Calculated properties

At the r²SCAN level, the rhombohedral Ca2SeTe (11-20) surface (space group R3m) (t_film = 9.5 Å) shows a surface energy of 0.41 J/m2. According to r²SCAN+SOC, arsenic substituting for silicon in tetragonal WGeSi (space group I4mm) (substitution level 1/9) (remark: doubtful: it includes the strain energy of another functional's geometry) has a substitution energy of 1.04 eV. According to LDA, the neutral germanium vacancy (site 2 of 7) in orthorhombic Ge7Si (space group Pmn2_1) (in the germanium-rich limit, using a cell of 32 atoms) (remark: doubtful: it includes the strain energy of another functional's geometry) has a formation energy of 2.79 eV. According to SevenNet-0 (machine-learned potential), Ga2ScInO6 (space group P1) has a volume of 12.5 Å³/atom. At the GGA-PBE level, the tetragonal YMnAs2 (100) surface (space group P4/nmm) (t_film = 7.7 Å) shows a work function of 3.83 eV. At the r²SCAN level, a (010)-oriented slab of Fe2Co (approximately 8 Å thick, {110} in cubic notation, with aluminum replacing the outermost iron) shows a density of states within about 0.2 eV of the Fermi level of 0.522 states/eV per atom, a spin polarisation near the Fermi level of -42.95 % and a largest spin moment on one atom of 2.716 μB. According to PET-OMat-S (machine-learned potential), orthorhombic BeZn2S2Te (space group Imm2) has a formation energy of -0.66 eV/atom. According to GGA-PBE, a (0001)-oriented slab of aluminium oxide (Al2O3) (thickness: approx. 9 Å) has an electron affinity of 1.76 eV.